Calculated properties

Compound  Symmetry  Method  Remark  Heat of formation [eV atom⁻¹]
NaZr2BiTe2  No. 166  BEEF-vdW  -  -0.63
In2Al2N3As  No. 6  OFR2  -  -0.36
V6ZnSb  No. 200  DFT (r2SCAN)  -  -0.09
SrCd2Ge2  No. 139  DFT (r2SCAN)  -  -0.36
Rb5AgC2O6F2  No. 6  DFT-PBEsol  -  -1.77
MgSrNF  R3m  RPA@r2SCAN  -  -1.82
Mo3TeS8  No. 166  hybrid DFT (HSE06)  doubtful: it includes the strain energy of another functional's geometry  -0.32
SrPb2Te3  No. 164  DFT (r2SCAN)  -  -1.00
Hg4S2SeTe  No. 82  optB88-vdW  -  -0.13
Hf3TaCN3  No. 47  DFT-PBEsol  -  -1.48
NaNbS2  No. 187  DFT-PBEsol  -  -1.32
MoNi2  No. 63  r2SCAN+rVV10  -  -0.03
Nb2Mo4IrAl  Pm  TPSS  doubtful: it includes the strain energy of another functional's geometry  -0.21
RbIrTe2  No. 194  PBEsol+SOC  doubtful: it includes the strain energy of another functional's geometry  -0.48
Ti2HfC3  Immm  PET-OMat-S (machine-learned potential)  -  -0.87
RbCd4P2Bi  No. 166  optB86b-vdW  doubtful: it includes the strain energy of another functional's geometry  -0.14
LaPdZn2Al  Imm2  DFT (LDA)  doubtful: it includes the strain energy of another functional's geometry  -0.53
In3GaPSb3  No. 160  OFR2  doubtful: it includes the strain energy of another functional's geometry  -0.17
BeHgS2  No. 31  DFT (LDA)  -  -0.68
LuGaAl2O6  No. 160  r2SCAN+D3(BJ)  -  -3.01
CrGe2  No. 180  SevenNet-l3i5 (machine-learned potential)  -  0.04
Ti4AsInN2  No. 187  DFT (LDA)  doubtful: it includes the strain energy of another functional's geometry  -1.60
HfZrMoAu  No. 99  hybrid DFT (HSE06)  -  -0.35
LiNbOsPb  No. 216  RPA@r2SCAN  -  -0.05